Q: What does DFT (PBE) give for C1b NiMnSb?
A: The bulk modulus is 104 GPa.

Task: estimate the DFT (PBE) result for tetragonal Nb1 W2 (space group I4/mmm) (biaxial ε<sub>∥</sub> = +0.8%, (001) plane).
Answer: lattice constant a 3.241 Å, lattice constant c 9.630 Å, density 15.12 g/cm³, mean distance to the nearest neighbour 2.780 Å, shortest distance from W to its first shell of neighbours 2.762 Å and longest distance from W to its first shell of neighbours 2.816 Å